DFT results

When Dy2FeN3 (Immm) is calculated with DFT-HSE06 (remark: 4f levels left out), the calculated band gap is 1.39 eV.
When the (210) surface of TaCoB₂ (Pnma) is calculated with RPBE, the adsorption energy of N by RPBE is -1.09 eV.
We ran DFT-r2SCAN on Na₃LuF₆ (R3) and found that its volume is 14.1 Å³/atom.
When the (1-10) surface of FeIn3Al8Sb12 (P1) is calculated with r2SCAN+rVV10, the surface energy is 0.75 J/m2.